crystal, symmetry, method, calculated band gap [eV]
Co2Ir, Cm, DFT (r2SCAN), 0.0
Ge1 Li2 Mg3 Si1, R3m, hybrid DFT (HSE06), 0.4